Computed values

- ordered Ge$_{0.5}$Si$_{0.5}$O$_2$ (Cmmm), uniaxially strained by +3% along [010], zero transverse strain: GW (G₀W₀@LDA) calculated band gap 5.03 eV